Computed values

α-germanium nitride / GGA-PBEsol / volume 12.5 Å³ per atom